DFT results

compound & case & functional & remark & result \\
\hline
α-cristobalite SiO$_{2}$(101) surface with 4.9 single silanol groups per nm² & band of the bend of OH bonded to Si (mixed with the Si-O stretch of OH bonded to Si; motion of the slab's own bonds; the lower in wavenumber of 2 such; 3 modes per cell) at the reacting site after the step Zn-O-H* + HfCl4 → Zn-O-HfCl3* + HCl (earlier: ZnMe2 binds at O-H and loses Me as CH4, then H2O replaces the grafted group's Me with OH, releasing CH4), simulation cell of 1.6 nm² & r²SCAN+rVV10 & not checked against measurements; the product may have lower forms & infrared intensity (per cell, field normal to the surface) 330 km/mol \\
SiH$_{2}$Cl$_{2}$/TiC(100) adsorption system with a bare substrate & molecularly adsorbed at 0.82 per nm² & r²SCAN+rVV10 in VASP & this method missed its lab check; at best metastable, as a reacted form is lower in r2SCAN+rVV10 & adsorption energy (negative if bound) -1.46 eV \\
Mg at the Cu(111)/C-terminated 3C-SiC(-1-1-1) coincidence interface & solute coverage 1 atom per 0.72 nm², 13:9 coincidence cell, 13.9° rotation, SiC strained -1.4% and -1.4% & r2SCAN & this method missed its lab check; an idealized interface, with no sites tried inside the SiC & Rice-Wang change in the work of separation per solute atom (negative if embrittling) (solute on the Cu fracture surface) 0.46 eV; change in the work of separation per area (solute on the Cu fracture surface) 0.10 J/m² \\
In_Mo substitutional defect in amorphous MoN & site-averaged & PBEsol on r²SCAN geometries & not checked against measurements; a learned potential made the glass & substitution energy (against bulk In and bulk Mo) 2.50 eV \\